Simulation summary

KGa2F7 [Cmmm], on the lattice of KSc2F7
functional: PBEsol
remark: without LO-TO splitting
highest Γ-point phonon frequency: 496 1/cm

RuCu4Al5 [P4/mmm]
functional: MACE-MPA-0 (machine-learned potential)
remark: without LO-TO splitting
highest Γ-point phonon frequency: 347 1/cm